{"formula": "amorphous Ta2O5", "case": "Bi on Ta's site, mean over sites", "xc": "HSE06", "remark": "this method failed its lab check; a learned potential made the glass; often metastable", "transition level ε(−2/−3) measured from the VBM [eV]": 4.88, "transition level ε(−2/−3) measured down from the CBM [eV]": 0.00}